DFT results

With GGA-PBEsol, we obtain for diffusion of the Rh self-interstitial along the Σ3 (112)[1-10] symmetric tilt grain boundary in CsCl-type RhAl (remark: not checked against measurements) an energy of the defect at the boundary minus that of the same defect in bulk RhAl of -2.24 eV.